When a 2D slab of Hf2Se6Zr [C2/m] (number of layers: 2) is calculated with vdW-DF-cx, the calculated band gap is 0.32 eV.
We ran hybrid DFT (HSE06) on a (11-20)-oriented surface of In2NP [P3m1] (7.8 Å thick) and found that its calculated band gap is 1.21 eV.
We ran DFT (LDA) on a (11-20)-oriented surface of As2BeSn [R3m] (7.9 Å thick) and found that its calculated band gap is 0.26 eV.
We ran PBE+D3(BJ) on a (001)-oriented surface of low cristobalite (silica) (21.1 Å thick) and found that its calculated band gap is 4.04 eV. As measured, bulk SiO2 (α-quartz, P3121) has a band gap of 8.9 eV.
We ran WC on a (10-10)-oriented surface of Mo3N4Ta [P-3m1] (7.4 Å thick) and found that its calculated band gap is 0.00 eV.
We ran DFT (LDA) on ordered Hf0.5Ti0.5N [P-3m1] and found that its calculated band gap is 0.00 eV.
When TaNbTiVO8 [Cm] is calculated with DFT (LDA), the calculated band gap is 0.00 eV.
We ran HSE06@PBE on a 2D slab of ordered Sn0.5Ge0.5Se0.5Te0.5 [Pm] (thickness 1 layer) and found that its calculated band gap is 0.93 eV.
When a (11-20)-oriented surface of Al2CS [R3m] (6.9 Å thick) is calculated with HSE06@PBE, the calculated band gap is 1.99 eV.
We ran HSE06@PBE on a 2D slab of Bi3SbTe6 [Pm] (number of layers: 2) and found that its calculated band gap is 0.77 eV.
We ran r2SCANh on ordered HgTe0.75Se0.25 [P-43m] and found that its calculated band gap is 0.30 eV.
When a (110)-oriented surface of chalcopyrite zinc germanium phosphide (7.7 Å thick) is calculated with DFT-PBEsol, the calculated band gap is 0.60 eV. As measured, bulk ZnGeP2 (I-42d) has a band gap of 2.2 eV.
We ran DFT-PBEsol on Al3CoCu [P3m1] and found that its calculated band gap is 0.00 eV.
We ran GW (G0W0@PBE) on GeIn2O7Si [Cm] and found that its calculated band gap is 4.37 eV.
When Cd3ZnTeSe3 [R3m] is calculated with HSE06@PBE, the calculated band gap is 1.26 eV.
We ran HSE06@PBE on B2 KCl [Pm-3m] and found that its calculated band gap is 6.13 eV. As measured, KCl (phase not stated) has a band gap of 8.5 eV (77 K).
We ran HSE06@PBE on a 2D slab of Ga6SSe2Te3 and found that its calculated band gap is 2.15 eV.
We ran DFT-PBEsol on a (110)-oriented surface of ordered In0.5Ga0.5 [Pm-3m] (7.5 Å thick) and found that its calculated band gap is 0.00 eV.
We ran DFT-PBE on ordered Sc0.6Al0.2In0.2N [Cm] and found that its calculated band gap is 1.16 eV.
We ran hybrid DFT (HSE06) on InS [P63/mmc] and found that its calculated band gap is 1.69 eV. Experimentally, InS (orthorhombic, Pnnm) has a band gap of 1.9 eV.
We ran DFT (r2SCAN) on the (010) surface of CdSb [Pbca] (4.1 Å film) and found that its calculated band gap is 1.13 eV. In experiments on bulk CdSb (Pbca), the band gap is 0.46 eV (298 K).
We ran PBE0@PBE on CdSbSe3 [C2/m] and found that its calculated band gap is 1.78 eV.
We ran AM05 on a (10-10)-oriented surface of 2H-Si0.5Ge0.5 (slab thickness 13.5 Å, H-passivated) and found that its calculated band gap is 0.78 eV. Experiment gives Si0.5Ge0.5 (alloy, amorphous) an optical gap of 1.43 eV (film, hydrogenated a-Si,Ge:H, about 50 at.% Ge, magnetron sputtered, Tauc plot).
We ran HSE06@PBE on a sheet of Ga8Se5S3 [Cm] (1 layer) and found that its calculated band gap is 3.00 eV.